First-principles data

A sheet of BeSiCTe [R3m] (3 layers) was studied in PBE+D3(BJ), where its density of states within about 0.2 eV of the Fermi level equals 0.175 states/eV per atom.
The (010) facet of orthorhombic AgCoSn2 [Pmn2_1] (20.7 Å film) was studied in DFT-r2SCAN, where its work function equals 4.62 eV.
Within WC, the (11-20) facet of wurtzite indium(III) antimonide (4.6 Å film) is found to have an ionization potential of 4.92 eV. In the lab, InSb (F-43m) shows an ionisation energy of 4.77 eV.
Within DFT (LDA), the (010) facet of orthorhombic MoW5 [Cmmm] (6.8 Å film) (remark: doubtful) is found to have a density of states within about 0.2 eV of the Fermi level of 0.953 states/eV per atom.